First-principles data

1. rutile germanium(IV) oxide (P4₂/mnm), germanium–oxygen divacancy, charge -1, spin 1/2, about Cs symmetry, nucleus: O with 2 Ge at 1.78 Å, 2.78 Å from the atom with the most spin, mean of 2 alike: HSE06 hybrid DFT principal ¹⁷O hyperfine value (smallest in size) -3.49 MHz, principal ¹⁷O hyperfine value (middle in size) -3.59 MHz, principal ¹⁷O hyperfine value (largest in size) -13.6 MHz, core-polarization part of the isotropic ¹⁷O hyperfine coupling 2.50 MHz
2. reaction AlH(Me-amd)* → AlH* + Me-amd* on Al-terminated RuAl(100), Me-amd: N,N'-dimethylacetamidinate: RPBE//rev-vdW-DF2 activation barrier from the adsorbed reactant 0.15 eV